DFT (r2SCAN) predicts that diffusion of the interstitial Al along the Σ5 (310)[001] symmetric tilt grain boundary in rock-salt TiN (remark: not checked against measurements) has a ΔE_seg (reference: same defect in bulk TiN, negative = segregation favored) of -6.61 eV.